DFT results

Formula, Space group, Theory, Result
LiBiS2, R-3m, r2SCAN+rVV10, total magnetic moment per atom 0.0 μB per atom
(CNCl)3(CCl4), R3, r2SCAN+rVV10, mean atomic volume 26 A^3/atom